Simulation summary

We ran r2SCAN+rVV10 on Bi3PtPd4Ba2 (P-4m2, tetragonal) and found that its resistivity times mean free path along worst axis is 43.1 ×10⁻¹⁶ Ω m².

We ran r²SCAN on Hf5FeSb2 (I4/mcm) and found that its resistivity times mean free path along worst axis is 31.8 ×10⁻¹⁶ Ω m² and its spin polarisation of current is -18 %.

We ran r2SCAN+rVV10 on La2CuBi4 (P-4m2) and found that its resistivity times mean free path along worst axis is 97.6 ×10⁻¹⁶ Ω m².

When Au2Cu5Pd5 (C2/m, monoclinic) is calculated with r²SCAN, the resistivity times mean free path along worst axis is 13.3 ×10⁻¹⁶ Ω m².

We ran r²SCAN on Co5CuAl6 (Cmmm) and found that its resistivity times mean free path along worst axis is 29.3 ×10⁻¹⁶ Ω m² and its spin polarisation of current is 13 %.

We ran r2SCAN+rVV10 on La5GeS4 (I4/m, tetragonal) and found that its resistivity times mean free path along worst axis is 20.3 ×10⁻¹⁶ Ω m².

We ran r²SCAN on Ni9Co2Cr (P4/mmm, tetragonal) and found that its resistivity times mean free path along worst axis is 12.6 ×10⁻¹⁶ Ω m² and its spin polarisation of current is 14 %.

When Y2Pt4AlSi3 (P-4m2) is calculated with r²SCAN, the resistivity times mean free path along worst axis is 24.3 ×10⁻¹⁶ Ω m².

When Ca2Ni4ZnGe3 (P-4m2) is calculated with r²SCAN, the resistivity times mean free path along worst axis is 19.0 ×10⁻¹⁶ Ω m².

We ran r2SCAN+U on Rb2Ni3RhF12 (R-3m) and found that its resistivity times mean free path along worst axis is 82.7 ×10⁻¹⁶ Ω m² and its spin polarisation of current is 100 %.

We ran r²SCAN on In2Au9La (R-3m, rhombohedral) and found that its resistivity times mean free path along worst axis is 19.5 ×10⁻¹⁶ Ω m².

We ran r²SCAN on La4Ru3 (C2/m) and found that its resistivity times mean free path along worst axis is 72.0 ×10⁻¹⁶ Ω m².